Calculated properties

## Ga2MoTa2 (P4/mbm, No. 127)
DFT (PBEsol) results
E_form: -0.24 eV/atom

## Be3SeS2 (C2/m, No. 12)
DFT-LDA results
E_form: -0.95 eV/atom

## BiCdRbCl6 (P312, No. 149)
r2SCAN meta-GGA results
E_form: -1.48 eV/atom

## Li2ReBr6 (P-31m)
MACE-MPA-0 (machine-learned potential) results
remark: not the ground state; doubtful: it includes the strain energy of another functional's geometry
E_form: -1.02 eV/atom

## Sn2S2SeTe (Pm, No. 6), atomically thin sheet, layer number N = 1
r²SCAN+rVV10 results
remark: doubtful: it includes the strain energy of another functional's geometry
E_form: -0.31 eV/atom

## La2SSe2 (Cmcm, No. 63)
BEEF-vdW results
remark: doubtful: it includes the strain energy of another functional's geometry
E_form: -2.12 eV/atom

## CrAgSrTe3 (P21/m, No. 11)
DFT-LDA results
remark: doubtful: it includes the strain energy of another functional's geometry
E_form: -0.56 eV/atom

## CoCu2Al2 (I4mm)
DFT (PBEsol) results
E_form: -0.23 eV/atom

## Ni2SnSeS2 (C2/m, No. 12)
DFT (PBEsol) results
E_form: -0.40 eV/atom

## Mo3Re2S10 (Cm), sheet, 1 layer
r2SCAN meta-GGA results
remark: doubtful: it includes the strain energy of another functional's geometry
E_form: -0.74 eV/atom

## Al5Co2Rh2Ru (P2/m, No. 10)
DFT (PBEsol) results
E_form: -0.83 eV/atom

## ZnCu4Mg5 (P4/mmm, No. 123)
WC results
remark: doubtful: it includes the strain energy of another functional's geometry
E_form: -0.06 eV/atom

## Cr4W (I4/m, No. 87)
MACE-MPA-0 (machine-learned potential) results
E_form: 0.07 eV/atom

## Sr2OTe (Cmcm, No. 63)
MACE-MPA-0 (machine-learned potential) results
E_form: -2.24 eV/atom

## ZnCaSrS3 (Cmcm, No. 63)
SevenNet-0 (machine-learned potential) results
E_form: -1.65 eV/atom

## Mg4As3P5 (P1, No. 1)
HSE06 hybrid DFT results
E_form: -0.41 eV/atom